DFT (PBE) predicts that the (010) face of PbHfS3 (Pnma, no. 62) (3.8 Å slab) has a conduction band minimum below the vacuum level of 4.1 eV. DFT (PBEsol) gives Ni2CuSn (Ama2, no. 40) a DOS within ~0.2 eV of EF of 0.581 states/eV per atom. DFT (PBEsol) predicts that Bi_Nb in a sheet of NbSSe (14.3% Bi doping) has a DOS within ~0.4 eV of EF of 0.470 states/eV per atom. DFT (PBEsol) predicts that Ti_Sc in ScIn2AlO6 (R3, no. 146) (substituted fraction x = 1/4) has a calculated largest eigenvalue gap in the neighborhood of the Fermi level of 2.778 eV and a calculated E_gap (HOMO-LUMO) of 0.000 eV.